Q: What does r2SCAN meta-GGA give for Zn<sub>3</sub>Be<sub>2</sub>S<sub>3</sub>Se<sub>2</sub> (space group R3m)?
A: The hole eff. mass (directional harmonic avg.) is 0.487 mₑ.

Task: estimate the WC result for MgSr<sub>2</sub>Se<sub>3</sub> (space group Immm).
Answer: hole eff. mass (directional harmonic avg.) 0.397 mₑ and median photon energy hν for optical transitions 5.380 eV